Simulation summary

crystal  case  method  remark  result
wurtzite Al$_{0.83}$Sc$_{0.17}$N doped with 8.33% In on the cation sites  fully relaxed, one Al$_{36}$Sc$_{8}$In$_{4}$N$_{48}$ SQS, lowest unconstrained polarization switching pathway found for 48 f.u.  HSE06 on r2SCAN+rVV10 geometries  -  calculated band gap (at the transition state) 3.98 eV
h-BN-like Al$_{0.75}$Sc$_{0.25}$N with 8.33% La substitution on the cation sublattice, layers constrained to be planar  epitaxially strained to the (0001) plane of the wurtzite phase at +2% biaxial strain, single Al$_{32}$Sc$_{12}$La$_{4}$N$_{48}$ SQS  r2SCAN+rVV10  the same calculation in HSE06 missed its lab check  calculated band gap (counting any defect levels) 1.80 eV
perovskite-phase CaTiO$_{3}$ with Sn occupying 3 of the Ti sites in 8 formula units  SG P1, 1 SQS cell, unstressed  DD-PBE0 on r2SCAN+rVV10 geometries  not checked against measurements  calculated band gap 4.35 eV
manganese-doped ZrO$_{2}$, antipolar orthorhombic phase (Pbca), 9.38% of cation sites doped, 4.69% of oxygen sites vacant as compensation  0 GPa, Zr$_{29}$Mn$_{3}$O$_{61}$ quasirandom supercell, single configuration  HSE06 on r2SCAN+rVV10 geometries  not checked against measurements  calculated band gap (counting any defect levels) 3.39 eV
ZrO$_{2}$ (polar orthorhombic, Pca2_1) co-doped with La on 6.25% and Al on 6.25% of cation sites, with charge-compensating vacancies on 3.12% of the O sublattice  0 GPa, Zr$_{28}$La$_{2}$Al$_{2}$O$_{62}$ quasirandom supercell, single configuration  r2SCAN  not checked against measurements; the polar phase is strongly distorted  calculated band gap (counting any defect levels) 4.16 eV
two-layer heterostack of H-MoSTe atop WSe$_{2}$ with an AbA CbC stacking sequence and Te below and S above the upper layer's Mo plane  stacking sequence read from the bottom up, capital letters denote anions, lattice-matched by strain  HSE06 on r2SCAN+rVV10 geometries  not checked against measurements  calculated band gap 1.27 eV
Pbcn Hf$_{0.5}$Zr$_{0.5}$O$_{2}$ doped with Mo on 12.5% of cation sites, charge-compensated by vacancies on 6.25% of cation sites  0 GPa, Zr$_{14}$Hf$_{12}$Mo$_{4}$O$_{64}$ quasirandom supercell, single configuration  r2SCAN  not checked against measurements  calculated band gap (counting any defect levels) 2.31 eV
Mg-Ta co-doped h-BN-like GaN (25% Mg, 12.5% Ta of cation sites), constrained to be planar  0 GPa, Ga$_{30}$Mg$_{12}$Ta$_{6}$N$_{48}$ quasirandom supercell, single configuration  HSE06 on r2SCAN+rVV10 geometries  this method missed its lab check  calculated band gap (counting any defect levels) 2.34 eV